Calculated properties

compound  symmetry  case  theory  remark  result
GeSb2Se4  -  atomically thin sheet, under an in-plane biaxial strain of +3.6%  r²SCAN  doubtful  work function 5.2 eV
PbAs2O6  P-31m  pressure: 10 GPa  WC  -  computed bandgap 2.2 eV